DFT results

## hcp Ti, rhodium substitutional (Rh_{Ti})
DFT-PBEsol results
remark: it may have changed its form; this method missed its lab check
ΔE^f (σ ∥ [100], ε = +1%): -53 meV